{"formula": "SrZrO3", "sg": "Pnma", "case": "-3% axial strain along [010] at fixed cross-section", "xc": "r²SCAN", "average nearest-neighbor distance ⟨dNN⟩ [Å]": 2.157, "d_min(Sr–first shell) [Å]": 2.474, "d_max from Sr to its first coordination shell [Å]": 2.897}
{"formula": "HfCo2", "sg": "Fd-3m", "xc": "r²SCAN", "electronic density of states near the Fermi level (within about 0.2 eV) [states/eV per atom]": 0.477, "spin polarisation in the vicinity of the Fermi level [%]": -0.02, "highest spin magnetic moment among all atomic sites [μB]": 1.287}